Am₂NO (space group R-3m, no. 166)
functional: r²SCAN
bandgap calculated with spin–orbit coupling (SOC): 0.00 eV

Ta2NiSe7 (space group C2/m)
functional: HSE
bandgap calculated with spin–orbit coupling (SOC): 0.00 eV

CTeU (space group P4/nmm, no. 129)
functional: HSE
bandgap calculated with spin–orbit coupling (SOC): 0.00 eV

La2SbTe3 (space group P4/nmm)
functional: HSE
bandgap calculated with spin–orbit coupling (SOC): 0.00 eV

Al₃Sb₃Ti₄Zr₆ (space group P-62m, no. 189)
functional: r²SCAN
bandgap calculated with spin–orbit coupling (SOC): 0.00 eV

Ag₂BaSn₂ (space group I4/mmm, no. 139)
functional: r²SCAN
bandgap calculated with spin–orbit coupling (SOC): 0.00 eV

In₄MgPt (space group I4/mcm, no. 140)
functional: r²SCAN
bandgap calculated with spin–orbit coupling (SOC): 0.00 eV

CaTa4S8 (space group P63/mmc)
functional: HSE
bandgap calculated with spin–orbit coupling (SOC): 0.00 eV

AuCaSb (space group R3m, no. 160)
functional: r2SCAN+rVV10
bandgap calculated with spin–orbit coupling (SOC): 0.00 eV

As₄NiPt (space group P2₁/c, no. 14)
functional: r²SCAN
bandgap calculated with spin–orbit coupling (SOC): 0.00 eV

Ni₂PtSn (space group Fm-3m, no. 225)
functional: r²SCAN
bandgap calculated with spin–orbit coupling (SOC): 0.00 eV

Ir₃La₈Pt₂ (space group P-1, no. 2)
functional: r²SCAN
bandgap calculated with spin–orbit coupling (SOC): 0.00 eV

CuLaSn (space group F-43m, no. 216)
functional: HSE
bandgap calculated with spin–orbit coupling (SOC): 0.00 eV

AuBiCa₄ (space group P2₁/m, no. 11)
functional: r²SCAN
bandgap calculated with spin–orbit coupling (SOC): 0.00 eV

BaAu11Ge (space group C2/m)
functional: r²SCAN
bandgap calculated with spin–orbit coupling (SOC): 0.00 eV

Fe₂Hf₃Ir (space group P4/mmm, no. 123)
functional: r²SCAN
bandgap calculated with spin–orbit coupling (SOC): 0.00 eV

Au₄Ba₃In₄ (space group Immm, no. 71)
functional: r²SCAN
bandgap calculated with spin–orbit coupling (SOC): 0.00 eV

La₆NiSb₂ (space group P-62m, no. 189)
functional: r2SCAN+rVV10
bandgap calculated with spin–orbit coupling (SOC): 0.00 eV

Te₃Y₄Zn (space group Cmmm, no. 65)
functional: r2SCAN+rVV10
bandgap calculated with spin–orbit coupling (SOC): 0.00 eV

AlGaLaPt₂ (space group I-4m2, no. 119)
functional: r²SCAN
bandgap calculated with spin–orbit coupling (SOC): 0.00 eV

CrMoW₆ (space group P4/mmm, no. 123)
functional: r²SCAN
bandgap calculated with spin–orbit coupling (SOC): 0.00 eV

SnZn₃ (space group P-1, no. 2)
functional: r²SCAN
bandgap calculated with spin–orbit coupling (SOC): 0.00 eV

CaPtIn4 (space group Cmcm)
functional: r²SCAN
bandgap calculated with spin–orbit coupling (SOC): 0.00 eV

Hf₂NaTe₄ (space group P2/m, no. 10)
functional: r2SCAN+rVV10
bandgap calculated with spin–orbit coupling (SOC): 0.00 eV